Computed values

compound, symmetry, case, theory, remark, surface energy per unit area [J m⁻²]
CoHfSi2, "Cmcm, No. 63", "(001) surface, 13.6 Å slab", r2SCAN+rVV10, -, 1.93
Ca2Pd6As3, P-62m, "(10-10) surface, 12.6 Å film", r²SCAN, -, 0.91
ReLa2O5, "I4/m, No. 87", "(101) surface, 9.9 Å slab", optPBE-vdW, doubtful: it includes the strain energy of another functional's geometry, 1.23
SnRh2Y, "I4/mmm, No. 139", "(100) surface, 11.1 Å slab", r²SCAN, -, 1.22
Nb2TaO6, "P42/mnm, No. 136", "(001) surface, 8.7 Å slab", r2SCAN+D3(BJ), -, 1.48
CuMg4O5, "I4/mmm, No. 139", "(110) surface, 4.2 Å slab", GGA-PBEsol, doubtful, 0.89
AlVF5, "Immm, No. 71", "(001) surface, 3.8 Å slab", HSE, -, 1.09
InAg4Au, "Cmmm, No. 65", "(100) surface, 8.2 Å slab", r²SCAN, -, 0.96
Co3PdNi2, P3m1, "(11-20) surface, 6.3 Å film", SOGGA, doubtful: it includes the strain energy of another functional's geometry, 2.53
ZnRh2, "I4/mmm, No. 139", "(001) surface, 16.4 Å slab", GGA-PBEsol, -, 2.94
Cu2Ir, "P-3m1, No. 164", "(0001) surface, 18.8 Å slab", WC, doubtful: it includes the strain energy of another functional's geometry, 1.94
CoNiAs, F-43m, "(110) surface, 5.7 Å film", HSE03, doubtful: it includes the strain energy of another functional's geometry, 1.37